Calculated properties

Formula	Symmetry	System	Functional	Remark	Formation enthalpy [eV]
Co2NiSi6	P-3m1, no. 164	V_Ni (q = 0), 36-site supercell, all Δμ = 0 relative to the elemental phases	DFT (LDA)	-	2.7
SrPd2Ge2	I4/mmm	neutral H interstitial, 25-atom cell, from the pure elements	DFT-PBEsol	-	0.3
GaSb-I	-	V_Ga (q = 0), in the gallium-rich limit, using a cell of 32 atoms	PBE+D3	doubtful	1.5
Br2Ca	-	V_Br (q = 0) in a sheet, in the bromine-rich limit, using a cell of 36 atoms	DFT-r2SCAN	-	4.5
LaO3Y	P3m1, no. 156	V_O (q = 0) (4-fold site), 30-site supercell, all Δμ = 0 relative to the elemental phases	DFT-PBEsol	-	6.7
BiSbSeTe2	-	neutral Sb-on-Bi antisite in a sheet, 35-atom cell, from the pure elements	PET-MAD-S 1.6 (machine-learned potential)	-	0.3
Al2As2BaSr	Pm, no. 6	V_Sr (q = 0), 24-site supercell, all Δμ = 0 relative to the elemental phases	DFT-PBEsol	doubtful	2.6
wurtzite MgSe	P63mc, no. 186	V_Se (q = 0), in the magnesium-rich limit, using a cell of 36 atoms	DFT-PBEsol	-	1.5
C3Ta2Zr	P-3m1, no. 164	V_Ta (q = 0), 24-site supercell, all Δμ = 0 relative to the elemental phases	DFT-r2SCAN	doubtful: it includes the strain energy of another functional's geometry	5.5
BiSb3Se2Te4	-	V_Se (q = 0) (next to 2 Bi and 4 Sb) in a sheet, 20-site supercell, all Δμ = 0 relative to the elemental phases	DFT-PBEsol	doubtful	1.9
CNTi2	R-3m, no. 166	H_i (q = 0), 28-site supercell, all Δμ = 0 relative to the elemental phases	PET-MAD-S 1.6 (machine-learned potential)	-	1.4
rutile MnO2	-	O_i (q = 0), in the manganese-rich limit, using a cell of 24 atoms	DFT-PBEsol	-	7.7
As3Ga2In3Sb2	Cm, no. 8	V_Sb (q = 0) (next to 4 In), 30-site supercell, all Δμ = 0 relative to the elemental phases	SevenNet-l3i5 (machine-learned potential)	-	1.1
TaW6Mo	P2/m	neutral Mo-on-Ta antisite, 32-atom cell, from the pure elements	DFT (LDA)	doubtful: it includes the strain energy of another functional's geometry	0.3
N5NbTa4	P-6m2, no. 187	V_Ta (q = 0) (site 1 of 2), 40-site supercell, all Δμ = 0 relative to the elemental phases	r²SCAN+SOC	doubtful: it includes the strain energy of another functional's geometry	3.8
rock-salt TaC	Fm-3m	neutral O interstitial, 32-atom cell, Ta-rich	MACE-MPA-0 (machine-learned potential)	-	2.4
Ge2PbSi	P3m1, no. 156	V_Si (q = 0), 36-site supercell, all Δμ = 0 relative to the elemental phases	DFT-PBEsol	-	-0.2
CuPt-ordered InGaAs2	R3m	neutral In vacancy, 28-atom cell, from the pure elements	PBE+D3	doubtful: it includes the strain energy of another functional's geometry	2.6
AlGaP2	P-4m2, no. 115	Al_Ga (q = 0), 32-site supercell, all Δμ = 0 relative to the elemental phases	PBEsol+D3(BJ)	doubtful: it includes the strain energy of another functional's geometry	-0.3
MoN7W6	Cm, no. 8	V_N (q = 0) (site 4 of 7), 42-site supercell, all Δμ = 0 relative to the elemental phases	DFT-PBE	-	-0.4
LaIrSi3	I4mm	neutral Ir vacancy, 25-atom cell, from the pure elements	DFT-PBE	-	3.6
GaIn2N9Sc6	P-31m, no. 162	V_N (q = 0) (site 2 of 3), 36-site supercell, all Δμ = 0 relative to the elemental phases	DFT-PBEsol	doubtful: it includes the strain energy of another functional's geometry	4.5
WMoSe2S2	P-6m2	neutral W-on-Se antisite, 24-atom cell, from the pure elements	rev-vdW-DF2	-	5.7
PtSe2	-	V_Pt (q = 0) in a sheet, in the selenium-rich limit, using a cell of 36 atoms	DFT (LDA)	doubtful: it includes the strain energy of another functional's geometry	2.7